orthorhombic ordered TiSn0.5Ge0.5O4 [Immm, #71] by rigid-ion Morse (force field) (remark: doubtful: the cell and its end members may not have kept one structure) → energy of mixing from TiSnO4 and TiGeO4 in the Cmmm structure 15.42 meV/atom